Simulation summary

r2SCAN on HSE06 geometries gives N_{O} in cubic yttrium(III) oxide (charge +2, spin 1/2, about C1 symmetry, nucleus: Y with 5 O at 2.20 to 2.27 Å and 1 N at 2.30 Å, 2.3 Å from the atom with the most spin) (remark: the isotropic part lacks core polarization) a ⁸⁹Y Fermi contact coupling a_iso of 5.51 MHz and an A_dip(⁸⁹Y) (A∥ = A_iso + 2A_dip) of 0.29 MHz.
PBEsol on HSE06 geometries predicts that Y_{Ti} in anatase titania (charge +1, spin 1, about D2d symmetry, nucleus: Y with 6 O at 2.14 to 2.33 Å, part of the defect, 2.33 Å from the atom with the most spin) (remark: a lower, rearranged state exists; the isotropic part lacks core polarization) has a ⁸⁹Y Fermi contact coupling a_iso of 4.15 MHz and an A_dip(⁸⁹Y) (A∥ = A_iso + 2A_dip) of 0.26 MHz.
PBEsol on HSE06 geometries gives Y_{In} in c-indium sesquioxide (charge +1, spin 1/2, on the In site with 6 O at a mean 2.19 Å, about C2 symmetry, nucleus: Y with 6 O at 2.19 to 2.30 Å, part of the defect, 3.69 Å from the atom with the most spin) (remark: the isotropic part lacks core polarization) a ⁸⁹Y Fermi contact coupling a_iso of 0.16 MHz and an A_dip(⁸⁹Y) (A∥ = A_iso + 2A_dip) of 0.07 MHz.